DFT results

| Formula | Space group | System | Functional | Remark | Result |
|---|---|---|---|---|---|
| isolated Cu adatom at the A-type step (square microfacet) of Co(0001) | - | - | r²SCAN+rVV10 | this method missed its lab check on metal adatoms | adsorption energy at the step foot, relative to the free atom (negative = bound) -3.926 eV |
| hafnium zirconate (HfZrO$_{4}$) | No. 2 | point defect Pb$_\text{Zr}$, an ordered alloy | G0W0 from r²SCAN + r²SCAN relaxation energies | spin-orbit coupling matters here, and is left out; the host's gap may be too narrow; the carriers probably lie mostly on the host's atoms; not converged with the cell's size; not checked against measurements | charge-state transition level (0/2-) referenced to the VBM 3.04 eV |
| 3C-SiC (space group F-43m) doped with 1.5×10²¹ cm⁻³ As occupying 3.12% of the C sites | - | periodic array of neutral dopants, at the undoped r2SCAN lattice, no spin-orbit coupling | r²SCAN | the same calculation in HSE06 missed its lab check; the Fermi level is uncertain | Fermi level position above the VBM 2.139 eV |
| amorphous WO3 with 4.1 OH per nm² (a model of tungsten's native oxide) | - | reaction O-H* + HfCp(OMe)3 → O-Hf(C5H5)(OMe)2* + MeOH (HfCp(OMe)3 = (cyclopentadienyl)trimethoxohafnium), 1.46 nm² cell | ωB97M-V//r²SCAN+rVV10 | not checked against measurements; one patch of a glass that a learned potential made | energy change of reaction from isolated reactants to adsorbed products -1.91 eV; ΔE, separated reactants → separated products -1.80 eV; byproduct desorption energy, E$_{des}$ 0.11 eV |
| pristine TiN(100) | - | reaction RuCp2 → C10H9Ru* + H* (by C-H scission, with the H going to the surface's N; RuCp2 = bis(cyclopentadienyl)ruthenium) at a full inhibitor layer of bis(dimethylamino)dimethylsilane (bound by SiMe2(NMe2)2 → SiC4H12N* + C2H6N*; 1.1 per nm²), 1.78 nm² cell | r²SCAN+rVV10 | not checked against measurements; its electronic state is in doubt | E$_{TS}$ − E$_{IS}$, with the adsorbed state as initial state (IS) 1.54 eV |
| conversion of adsorbed AlH(CH$_{3}$)$_{2}$ and adsorbed CuCl into adsorbed AlH(CH$_{3}$)$_{2}$Cl and adsorbed Cu on Al-terminated θ-CuAl$_{2}$(001) | - | - | RPBE//rev-vdW-DF2 | no saddle, as the path falls straight to the products | peak energy of the proposed reaction pathway with respect to the separately adsorbed reactants 0.55 eV |
| pristine NiAl(110) | - | surface Al atom (bonded to 6 Ni and 2 Al, and to O of the adsorbate; 0.2 Å above the adsorbate-free surface's top heavy atom; one of 2 alike) beside intact adsorbed Ti(OMe)4, coverage 1.08 per nm² | PBEsol ΔSCF on r²SCAN+rVV10 geometries | its lab check passed, but had no case like this; its calibration, in a metal, may not carry over | Al 2p3/2 BE (vs. E$_{F}$, one-point calibration to experiment) 72.88 eV |
| intermediate in the aqueous oxidation of the Ge-Si bond of GeH2(SiH3)-SiH3 (a cluster model of SiGe) by HO2⁻ | - | 3 further explicit waters, etchant at 1 mol/L, multistep oxidation; at this point: with the bond whole | ωB97M-V/SMD//B3LYP-D4 | - | Wiberg bond order between the central Ge and the leaving Si 0.68; q$_{IAO}$(central Ge) -0.14 e; IAO charge q(Si) of the leaving atom 0.73 e |
| Br atom loss from gaseous AlHBr to form AlH | - | - | CCSD(T)//ωB97X-D3(BJ) | not checked against measurements | bond dissociation energy D_0 2.91 eV |
| hydroxylated (101) face of α-cristobalite SiO$_{2}$ with 4.9 OH nm⁻² present as single silanols | - | band of the O-H stretch of hydrogen-bonded OH bonded to Si (the higher in wavenumber of 2 such; one mode per cell) at the reacting site after the step O-H* + Mo(NtBu)2(NMe2)2 → O-Mo(NtBu)2(NMe2)* + HNMe2, 1.6 nm² cell | PBEsol | not checked against measurements; the product may have lower forms; rough, from few k-points | infrared intensity per cell, sum of the two in-plane polarizations 750 km/mol |
| beta-gallia | No. 12 | point defect Cu$_\text{Ga}$, octahedral Ga site, neutral, 2 unpaired electrons, 1e20 defects/cm³ | r²SCAN + T-matrix and Boltzmann transport | this method missed its lab check; leaves out scattering by the defect's spin or reorientation | mean defect-induced phonon scattering rate at 1.5 THz 0.28 ns⁻¹; mean defect-induced phonon scattering rate at 2 THz 0.81 ns⁻¹; mean defect-induced phonon scattering rate at 3 THz 3.0 ns⁻¹; mean defect-induced phonon scattering rate at 4 THz 17 ns⁻¹; mean defect-induced phonon scattering rate at 6 THz 28 ns⁻¹ |
| a-InGaZnO (In:Ga:Zn = 2:1:1) | - | Zn atom (bonded to 4 O; 3.63 Å from the defect) at interstitial H (charge +1; as a hydroxyl; nearest metals Ga at 2.3 Å, In at 2.4 Å, Ga at 2.5 Å, Ga at 2.8 Å and In at 3.0 Å) | LAK on r²SCAN geometries | such values missed their lab check; a learned potential made the glass | ⁶⁷Zn C_Q -35.3 MHz |
| a-InGaZnO (In:Ga:Zn = 1:1:2) | - | O atom (bonded to 1 In and 3 Zn at 1.87 to 2.18 Å), defect-free, quenched sample 1 | r²SCAN | such values missed their lab check; a learned potential made the glass | ¹⁷O NMR quadrupolar coupling parameter C_Q -3.15 MHz; asymmetry parameter of the nuclear quadrupole interaction 0.11 |
| the (201)[010] symmetric tilt grain boundary in rutile TiO2 | - | - | r²SCAN | from thin grains and few k-points, so it can be tenths of an eV off; the two grains' band edges are offset, which narrows the gap; may depend on the cell's size | highest occupied level relative to the bulk valence band maximum -0.10 eV; lowest unoccupied level relative to the bulk conduction band minimum 0.12 eV |
| HfHCl(ads) → HfCl(ads) + H(ads) on HfN(100) with mixed Hf/N termination | - | - | r²SCAN+rVV10//rev-vdW-DF2 | the same calculation in rev-vdW-DF2 missed its lab check | intrinsic activation energy of the surface step, from the adsorbed reactant 1.33 eV |
| amorphous InGaZnO4 (cooled at 3 K/ps) | - | O atom (bonded to 1 In, 1 Ga and 1 Zn; 3.07 Å from the defect) at interstitial H (charge +1; as a hydroxyl; nearest metals Zn at 2.5 Å, Zn at 2.6 Å, In at 2.7 Å, Zn at 2.9 Å and Zn at 3.0 Å) | r²SCAN | not checked against measurements; a learned potential made the glass; without the cell's charged background, about 0.2 eV higher per unit of positive charge; with the core hole its sign may differ | initial-state ΔBE(O 1s) vs. the O mean in the defect-free film 0.27 eV; initial-state ΔBE(O 1s) vs. the same atom without the defect 0.00 eV |
| neutral Na atom interacting with a neutral Cr atom in vacuum | - | lowest electronic state found, head-on collision, by centre-of-mass energy | scalar-relativistic r²SCAN | not checked against measurements | r$_{min}$ at 1000 eV 0.4123 angstrom; r$_{min}$ at 3000 eV 0.2615 angstrom |
| one added water molecule (whole or as two hydroxyls) in amorphous In-Zn oxide (In:Zn = 1:2) | - | at a site beside a void where it rests at charge 0 as two hydroxyls, with O bonded to Zn at 2.07 Å, Zn at 2.09 Å, In at 2.19 Å, and O bonded to Zn at 2.17 Å, In at 2.20 Å, Zn at 2.21 Å | r²SCAN | a learned potential made the glass; not checked against measurements, and a related check on crystals missed; one site in one model | energy of two hydroxyls relative to the intact molecule -0.60 eV |
| otherwise H-passivated Si(001)-(2×1) surface | - | band of the wag of SbH2 bonded to Ge (one mode per cell) at the reacting site after the step SbH3(g) → SbH2* + H* (at the two atoms of one dimer (bare Ge and bare Ge)), 2.4 nm² cell | r²SCAN+rVV10 | the product may have lower forms | harmonic normal-mode frequency 505 cm⁻¹; harmonic vibrational frequency upon H-to-D isotopic substitution 363 cm⁻¹ |
| CHOH(ads) → COH(ads) + H(ads) on CoSi(100) with mixed Co/Si termination | - | - | optB88-vdW//rev-vdW-DF2 | not checked against measurements | ΔE$_{rxn}$ (species adsorbed separately) 0.52 eV |
| C11b MoSi2(110) / about 5 Å of melt-quenched TaN / C11b MoSi2(110) junction | - | the lowest in energy of 3 small samples, listed from the bottom up, close-packed rows parallel | PBEsol | the same calculation in r2SCAN missed its lab check; a learned potential made the glass | minimum rigid work of separation over all cuts 3.99 J m-2; work of separation after relaxation at the weakest rigid cleavage plane 2.61 J m-2; rigid work of separation (between the lower MoSi2 and the TaN) 4.57 J/m²; rigid work of separation (between the TaN and the upper MoSi2) 3.99 J/m² |
| neutral As atom interacting with a neutral Zr atom in vacuum | - | lowest electronic state found, head-on collision, by centre-of-mass energy | scalar-relativistic LDA | not checked against measurements | r$_{min}$ at 1 eV 1.763 angstrom; r$_{min}$ at 3 eV 1.708 angstrom; r$_{min}$ at 10 eV 1.577 angstrom; r$_{min}$ at 30 eV 1.374 angstrom; r$_{min}$ at 100 eV 1.102 angstrom; r$_{min}$ at 300 eV 0.850 angstrom |
| gas-phase dissociative electron attachment e⁻ + GaMe2(CH2Ph) → GaMe2⁻ + CH2Ph | - | - | r²SCAN-D4//ωB97X-D3(BJ) | not checked against measurements | thermochemical reaction threshold ΔE(0 K) 1.60 eV |
| m-hafnium dioxide | - | Al$_\text{Hf}$–Si$_\text{Hf}$ complex, charge -1 | r²SCAN | such values missed their lab check | O 1s binding energy shift relative to defect-free bulk in the initial-state approximation (single atom 3.0 Å from the defect centre) 0.27 eV; O 1s binding energy shift relative to defect-free bulk in the initial-state approximation (single atom 3.4 Å from the defect centre) -0.80 eV; O 1s binding energy shift relative to defect-free bulk in the initial-state approximation (single atom 3.5 Å from the defect centre) -0.29 eV; O 1s binding energy shift relative to defect-free bulk in the initial-state approximation (single atom 3.8 Å from the defect centre) -0.96 eV; O 1s binding energy shift relative to defect-free bulk in the initial-state approximation (single atom 4.4 Å from the defect centre) -0.92 eV; O 1s binding energy shift relative to defect-free bulk in the initial-state approximation (single atom 6.0 Å from the defect centre) -0.44 eV |